First-principles data

With r2SCAN, we obtain for hexagonal SrSb [P6$_{3}$/mmc, hexagonal] a calculated bandgap energy of 0.17 eV.

With HSE06, we obtain for hexagonal Ba$_{3}$SnO$_{3}$Te [P6$_{3}$mc, hexagonal] a calculated bandgap energy of 2.47 eV.

With HSE06, we obtain for orthorhombic Li$_{2}$TlO(OH) [Amm2, orthorhombic] a calculated bandgap energy of 1.25 eV.

Calculations on Bi2CdZnO6 [R3] with HSE06 yield a calculated bandgap energy of 1.58 eV.

With DD-RSH-CAM with spin-orbit coupling, we obtain for trigonal KSnGeH [P3m1, trigonal] a calculated bandgap energy of 1.01 eV.

With r2SCAN, we obtain for tetragonal SrCaPd$_{2}$H$_{2}$ [P4mm, tetragonal] a calculated bandgap energy of 0.00 eV.

With HSE06, we obtain for rhombohedral Na$_{2}$TiTeO$_{6}$ [R3, rhombohedral] a calculated bandgap energy of 4.49 eV.

Calculations on trigonal LiBaCu$_{2}$Sb$_{2}$ [P$\bar{3}$m1, trigonal] with r2SCAN yield a calculated bandgap energy of 0.00 eV.

With HSE06, we obtain for cubic (NH$_{4}$)$_{2}$NaGaF$_{6}$ [Fm$\bar{3}$m, cubic] a calculated bandgap energy of 8.44 eV.

With HSE06, we obtain for Ba2CdWO6 [R3] a calculated bandgap energy of 4.14 eV.

With r2SCAN, we obtain for TiP-type hafnium phosphide [P6$_{3}$/mmc, hexagonal] a calculated bandgap energy of 0.00 eV.

Calculations on rhombohedral Ba$_{2}$BiSbO$_{6}$ with HSE06 yield a calculated bandgap energy of 2.92 eV.